Simulation summary

At the PBE0-D3(BJ) level, gaseous AsBr3 shows a r(As-Br) between the central atom and the ligand of 2.331 Å, an IAO partial charge of the central As atom of 0.61 e and a QTAIM charge on the central As of 1.06 e.